DFT results

DFT (r2SCAN) run on rhombohedral perovskite LAO, Ga interstitial migration, path: the lowest for long-range travel, charge +1 (remark: rough, as the host's stress is far from linear; a rival form or path lies close; not checked against measurements) finished: lowest principal value of the migration dipole tensor, P_saddle − ⟨P_ground⟩ with the ground state averaged over its orientations (positive when it dilates the lattice) = -4.9 eV, ΔP_2 (ΔP_1 ≤ ΔP_2 ≤ ΔP_3), principal values of the saddle-point elastic dipole minus the orientation-averaged ground-state dipole, positive = expansive = -2.3 eV, max. principal value of the migration dipole tensor, transition state minus orientational average of the ground state (> 0 for expansion) = 25.4 eV
DFT-PBEsol run on wurtzite beryllium oxide, B interstitial migration, path: the lowest for long-range travel, charge +3 (remark: depends on the cell's size; not checked against measurements) finished: lowest principal value of the migration dipole tensor, P_saddle − ⟨P_ground⟩ with the ground state averaged over its orientations (positive when it dilates the lattice) = 6.7 eV, ΔP_2 (ΔP_1 ≤ ΔP_2 ≤ ΔP_3), principal values of the saddle-point elastic dipole minus the orientation-averaged ground-state dipole, positive = expansive = 9.8 eV, max. principal value of the migration dipole tensor, transition state minus orientational average of the ground state (> 0 for expansion) = 12.8 eV
DD-r²SCAN run on rutile germania [P4_2/mnm, #136], Ti interstitial migration, path: the lowest for long-range travel along one line, charge +2 (remark: not checked against measurements) finished: lowest principal value of the migration dipole tensor, P_saddle − ⟨P_ground⟩ with the ground state averaged over its orientations (positive when it dilates the lattice) = -27.5 eV, ΔP_2 (ΔP_1 ≤ ΔP_2 ≤ ΔP_3), principal values of the saddle-point elastic dipole minus the orientation-averaged ground-state dipole, positive = expansive = -18.1 eV, max. principal value of the migration dipole tensor, transition state minus orientational average of the ground state (> 0 for expansion) = 2.5 eV
hybrid DFT (HSE06) run on α-aluminum oxide, Au interstitial migration, path: the lowest for long-range travel, charge +1 (remark: not checked against measurements) finished: lowest principal value of the migration dipole tensor, P_saddle − ⟨P_ground⟩ with the ground state averaged over its orientations (positive when it dilates the lattice) = -10.3 eV, ΔP_2 (ΔP_1 ≤ ΔP_2 ≤ ΔP_3), principal values of the saddle-point elastic dipole minus the orientation-averaged ground-state dipole, positive = expansive = -1.3 eV, max. principal value of the migration dipole tensor, transition state minus orientational average of the ground state (> 0 for expansion) = 10.4 eV
hybrid DFT (HSE06) run on calcium fluoride [Fm-3m, #225], V(Ca)-mediated Na(Ca) diffusion, path: the lowest for long-range travel, charge -3 (remark: the pair may not be bound; not checked against measurements) finished: lowest principal value of the migration dipole tensor, P_saddle − ⟨P_ground⟩ with the ground state averaged over its orientations (positive when it dilates the lattice) = -1.3 eV, ΔP_2 (ΔP_1 ≤ ΔP_2 ≤ ΔP_3), principal values of the saddle-point elastic dipole minus the orientation-averaged ground-state dipole, positive = expansive = 7.0 eV, max. principal value of the migration dipole tensor, transition state minus orientational average of the ground state (> 0 for expansion) = 11.5 eV
DFT-PBEsol run on zinc-blende GaAs [F-43m], Pt migration by the interstitial mechanism, path: the lowest for long-range travel, charge 0 (remark: the same calculation in r2SCAN missed its lab check) finished: lowest principal value of the migration dipole tensor, P_saddle − ⟨P_ground⟩ with the ground state averaged over its orientations (positive when it dilates the lattice) = -2.9 eV, ΔP_2 (ΔP_1 ≤ ΔP_2 ≤ ΔP_3), principal values of the saddle-point elastic dipole minus the orientation-averaged ground-state dipole, positive = expansive = -0.3 eV, max. principal value of the migration dipole tensor, transition state minus orientational average of the ground state (> 0 for expansion) = 0.7 eV
DFT (r2SCAN) run on rock-salt tantalum carbide [Fm-3m, #225], V(Ta)-mediated In(Ta) diffusion, path: the lowest for long-range travel (remark: a rival form or path lies close; not checked against measurements) finished: lowest principal value of the migration dipole tensor, P_saddle − ⟨P_ground⟩ with the ground state averaged over its orientations (positive when it dilates the lattice) = 6.4 eV, ΔP_2 (ΔP_1 ≤ ΔP_2 ≤ ΔP_3), principal values of the saddle-point elastic dipole minus the orientation-averaged ground-state dipole, positive = expansive = 9.0 eV, max. principal value of the migration dipole tensor, transition state minus orientational average of the ground state (> 0 for expansion) = 33.5 eV
hybrid DFT (HSE06) run on zinc-blende boron arsenide, Hf interstitial migration, path: the lowest for long-range travel, charge +2 (remark: not checked against measurements) finished: lowest principal value of the migration dipole tensor, P_saddle − ⟨P_ground⟩ with the ground state averaged over its orientations (positive when it dilates the lattice) = -20.1 eV, ΔP_2 (ΔP_1 ≤ ΔP_2 ≤ ΔP_3), principal values of the saddle-point elastic dipole minus the orientation-averaged ground-state dipole, positive = expansive = -1.9 eV, max. principal value of the migration dipole tensor, transition state minus orientational average of the ground state (> 0 for expansion) = 30.2 eV